DFT results

RuSi (space group #221), He interstitial (He_i), helium pressure of 1 bar, provided no compound is formed by r²SCAN+rVV10 on rescaled r²SCAN geometries (remark: not checked against measurements) => log₁₀ solubility of He (He/host atomic ratio) at 100 °C -89.6, log₁₀ solubility of He (He/host atomic ratio) at 400 °C -52.3, log₁₀ solubility of He (He/host atomic ratio) at 800 °C -35.0
TaN (space group #189), He interstitial (He_i), helium pressure of 1 bar, provided no compound is formed by PBEsol on rescaled r²SCAN geometries (remark: not checked against measurements) => log₁₀ solubility of He (He/host atomic ratio) at 100 °C -72.4, log₁₀ solubility of He (He/host atomic ratio) at 400 °C -43.0, log₁₀ solubility of He (He/host atomic ratio) at 800 °C -29.3
Mo3Al (space group #223), He interstitial (He_i), helium pressure of 1 bar, provided no compound is formed by r²SCAN+rVV10 on rescaled r²SCAN geometries (remark: not checked against measurements) => log₁₀ solubility of He (He/host atomic ratio) at 100 °C -75.4, log₁₀ solubility of He (He/host atomic ratio) at 400 °C -44.5, log₁₀ solubility of He (He/host atomic ratio) at 800 °C -30.1